{"formula": "CuRbFCl₂", "sg": "#140", "xc": "HSE06", "density of states within about 0.4 eV of the Fermi energy [states/eV per atom]": 0.144}
{"formula": "VWN2", "sg": "P3m1", "case": "Ti substituting for V (site 3 of 3), 1 in 12", "xc": "r2SCAN", "density of states within about 0.4 eV of the Fermi energy [states/eV per atom]": 0.402}
{"formula": "AgGa₃Al intermetallic", "sg": "#186", "xc": "PBEsol", "remark": "doubtful", "density of states within about 0.4 eV of the Fermi energy [states/eV per atom]": 0.332}
{"formula": "Y3AuAl3Si2", "sg": "P31m", "case": "neutral Al vacancy, 54-atom cell", "xc": "r2SCAN", "density of states within about 0.4 eV of the Fermi energy [states/eV per atom]": 0.406}
{"formula": "SrMg5", "sg": "P4/mmm", "case": "Zr substituting for Sr, 1 in 9", "xc": "HSE06", "remark": "doubtful", "density of states within about 0.4 eV of the Fermi energy [states/eV per atom]": 0.384}
{"formula": "La3Zn8GaIn3", "sg": "P1", "case": "far pair", "xc": "r2SCAN", "density of states within about 0.4 eV of the Fermi energy [states/eV per atom]": 0.387}
{"formula": "Cu₅Pt₃Ni₆ intermetallic", "sg": "#8", "xc": "r2SCAN", "density of states within about 0.4 eV of the Fermi energy [states/eV per atom]": 0.881, "spin polarization near the Fermi level [%]": -54.92, "maximum spin magnetic moment on a single atom [μB]": 0.842}
{"formula": "CuIn intermetallic", "sg": "#194", "case": "substitutional cadmium on the indium site, site fraction 1/12", "xc": "N12", "remark": "doubtful", "density of states within about 0.4 eV of the Fermi energy [states/eV per atom]": 0.362}
{"formula": "HfCo₂ intermetallic", "sg": "#227", "case": "neutral cobalt vacancy, 24 atoms/cell", "xc": "SCAN", "density of states within about 0.4 eV of the Fermi energy [states/eV per atom]": 0.719, "spin polarization near the Fermi level [%]": -18.98, "total spin magnetic moment of the cell [μB]": 14.22, "maximum spin magnetic moment on a single atom [μB]": 1.241}
{"formula": "Ta2PdS6", "sg": "C2/m", "case": "Br substituting for S (site 2 of 3), 1 in 18", "xc": "OFR2", "density of states within about 0.4 eV of the Fermi energy [states/eV per atom]": 0.165}
{"formula": "Nb₆RuAu intermetallic", "sg": "#200", "xc": "HSE06", "density of states within about 0.4 eV of the Fermi energy [states/eV per atom]": 0.597}
{"formula": "ScHf2N3", "sg": "P-3m1", "case": "V substituting for Hf, 1 in 8", "xc": "r2SCAN", "remark": "doubtful", "density of states within about 0.4 eV of the Fermi energy [states/eV per atom]": 0.238, "total spin magnetic moment of the cell [μB]": 2.193, "maximum spin magnetic moment on a single atom [μB]": 1.940}